Calculated properties

Q: What does PBEsol give for P replacing Ge in zinc-blende GeSi (F-43m, No. 216) (ordered model, charge +1)?
A: The P–Si distance to the 4 nearest Si neighbors is 2.36 Å and the P–Si bond-stretching force constant (4 nearest Si neighbours) is 5.4 eV/Å².